Simulation summary

With rev-vdW-DF2, we obtain for CH adsorbed on the Co(0001) surface a shortest adsorbate-to-substrate C–Co bond distance of 1.86 angstrom and a C-H bond length of the adsorbed species of 1.10 angstrom.